First-principles data

- gaseous Nb(NtBu)(NEt2)3, name: (tert-butylimido)tris(diethylamido)niobium (TBTDEN): binary-encounter-Bethe (BEB) theory on Hartree-Fock orbitals with an ωB97M-V threshold (remark: not checked against measurements; Hartree-Fock's electronic state may differ from DFT's) total ionisation cross section σ_ion for 50 eV electrons 51.7 Å², total ionisation cross section σ_ion for 70 eV electrons 55.2 Å², total ionisation cross section σ_ion for 100 eV electrons 54.1 Å², total ionisation cross section σ_ion for 200 eV electrons 43.2 Å², total ionisation cross section σ_ion for 500 eV electrons 25.4 Å², total ionisation cross section σ_ion for 1000 eV electrons 15.4 Å²
- uncovered (110) face of molybdenum, surface Mo atom (bonded to H and 10 Mo, and to 2 C of the adsorbate; 0.1 Å above the adsorbate-free surface's top heavy atom; one of 2 alike) beside the adsorbed product of the step ZnEt* → Zn* + Et* (earlier: ZnEt2 dissociates at its bond to Et), adsorption density 0.89 nm⁻²: PBEsol ΔSCF on r²SCAN+rVV10 geometries (remark: its lab check passed, but had no case like this; the product may have lower forms) Mo 3d5/2 core-electron binding energy (CEBE) from E_F on a scale anchored to one measured line 227.86 eV, binding energy offset of the molybdenum 3d5/2 photoemission peak from the substrate's own peak -0.03 eV
- a-InGaZnO4, O atom (bonded to 2 In and 1 Ga; 3.93 Å from the defect) at an O vacancy holding two H (charge 0; as two H on metals; the missing O was bonded to 1 Ga and 2 Zn; nearest metals Zn at 1.5 Å, Zn at 2.7 Å, Zn at 2.8 Å, Zn at 3.5 Å and Ga at 3.5 Å): r2SCAN (remark: such values missed their lab check; a learned potential made the glass; the structure isn't a minimum in HSE06; includes a lasting rearrangement of the glass) ¹⁷O C_Q 5.34 MHz, EFG asymmetry parameter η 0.27
- bilayer of H-WSTe (S-W-Te from the bottom) on WSe2 midway between AbA BcB and AbA CaC stacking, bottom-up stacking notation, uppercase anions, strained into a commensurate 1×1 cell: rev-vdW-DF2 (remark: not checked against measurements; sensitive to the choice of valence shells) energy relative to AbA BcB stacking 21.97 meV per unit cell, vertical separation between the closest atomic planes of neighboring layers 3.175 Å